Simulation summary

With r²SCAN+rVV10, we obtain for BaTiO3 perovskite ((001) epi layer, fully strained to LaNiO3, sp. gr. P4mm) (remark: not checked against measurements) an E(strained) − E(stress-free) of 208.9 meV per formula unit, a mean of the two in-plane principal stresses (tension taken as positive) of -11.1 GPa and a biaxial strain ε (ε > 0 for tension) of -4.99 %.